DFT results

- Ti<sub>6</sub>RhGa intermetallic in No. 123: r²SCAN net magnetic moment 0.76 μB/atom
- Zr<sub>2</sub>C (dizirconium carbide) in No. 164: r²SCAN net magnetic moment 0.00 μB/atom
- LaIrIn in P-62m: r²SCAN net magnetic moment 0.00 μB/atom
- BaAc2GeSe2 in Pmmn: r2SCAN+rVV10 net magnetic moment 0.00 μB/atom
- rock-salt rubidium bromide in No. 225: r2SCAN+rVV10 net magnetic moment 0.00 μB/atom
- Ba<sub>2</sub>TaSb<sub>3</sub> (barium tantalum antimonide) in No. 62: r²SCAN net magnetic moment 0.00 μB/atom
- cubic hafnium(IV) nitride in No. 220: HSE06 net magnetic moment 0.00 μB/atom
- CoPdO<sub>2</sub> (palladium cobaltate) in No. 12: r2SCAN+U net magnetic moment 0.00 μB/atom
- Lu<sub>3</sub>Au<sub>3</sub>Sb<sub>4</sub> (lutetium gold antimonide) in No. 220: r²SCAN net magnetic moment 0.00 μB/atom
- La<sub>2</sub>ZnNiO<sub>6</sub> (lanthanum zinc nickel oxide) in No. 14: r2SCAN+U net magnetic moment 0.00 μB/atom
- K2HF in R-3m: r²SCAN net magnetic moment 0.00 μB/atom
- NaLa12Sn2VO24 in R3: r²SCAN (remark: the magnetic order is undecided) net magnetic moment 0.05 μB/atom
- Cd<sub>3</sub>Ga<sub>3</sub>SbSi<sub>2</sub>O<sub>14</sub> in No. 150: PBEsol net magnetic moment 0.00 μB/atom
- Ca<sub>8</sub>PbCu<sub>7</sub>F<sub>32</sub> (calcium lead copper fluoride) in No. 65: HSE06 (remark: the magnetic order is undecided) net magnetic moment 0.02 μB/atom
- Ti<sub>3</sub>C<sub>2</sub>N in No. 129: r²SCAN net magnetic moment 0.00 μB/atom
- CuZn<sub>6</sub>Be<sub>6</sub>InS<sub>14</sub> in No. 146: r2SCANh net magnetic moment 0.00 μB/atom
- half-Heusler TiRuSb in No. 216: r²SCAN net magnetic moment 0.29 μB/atom
- NaSr<sub>4</sub>GeSe<sub>4</sub> in No. 81: r²SCAN net magnetic moment 0.00 μB/atom
- Co<sub>5</sub>Ge (cobalt germanide) in No. 189: r²SCAN net magnetic moment 1.42 μB/atom
- NbMo<sub>2</sub>C<sub>2</sub>O<sub>2</sub> in No. 164: r²SCAN net magnetic moment 0.00 μB/atom
- ZnFe<sub>5</sub>O<sub>9</sub> (zinc iron oxide) in No. 14: r2SCAN+U net magnetic moment 0.00 μB/atom
- Li<sub>2</sub>UN<sub>2</sub> (lithium uranium nitride) in No. 164: r2SCAN+D4 (remark: the magnetic order is undecided) net magnetic moment 0.00 μB/atom
- TlW3Te3 in P63/m: r2SCAN+rVV10 net magnetic moment 0.00 μB/atom
- HfGe<sub>2</sub> (hafnium digermanide) in No. 38: r²SCAN net magnetic moment 0.00 μB/atom
- Sn<sub>2</sub>Nb<sub>2</sub>O<sub>7</sub> (tin niobium oxide) in No. 15: r²SCAN net magnetic moment 0.00 μB/atom
- Ti<sub>3</sub>O<sub>2</sub>N<sub>2</sub> in No. 65: r²SCAN net magnetic moment 0.00 μB/atom
- Li<sub>3</sub>As<sub>4</sub>O<sub>12</sub> in No. 12: r²SCAN (remark: the magnetic order is undecided) net magnetic moment 0.05 μB/atom
- ZrTiN2 in R-3m: r²SCAN net magnetic moment 0.00 μB/atom
- Ir<sub>3</sub>O<sub>7</sub> (iridium oxide) in No. 14: r²SCAN net magnetic moment 0.00 μB/atom
- MoSb<sub>2</sub>S in No. 2: r²SCAN net magnetic moment 0.00 μB/atom
- NiPtGeSi in P21/m: r²SCAN net magnetic moment 0.00 μB/atom
- EuYRh<sub>6</sub>B<sub>4</sub> (europium yttrium rhodium boride) in No. 47: r²SCAN (remark: the magnetic order is undecided) net magnetic moment 0.00 μB/atom